Computed values

Calculations on oxygen vacancy point defect in non-crystalline InGaZnO₄ (168-atom sample no. 2, Fermi level at the conduction band minimum, against ½O2) with HSE06 (relaxed in HSE06) (remark: a learned potential made the glass; not checked against measurements) yield a ΔEf of the most stable configuration among the sites, q = +2 of 2.31 eV and a ΔEf of the most stable configuration among the sites, q = 0 of 2.70 eV.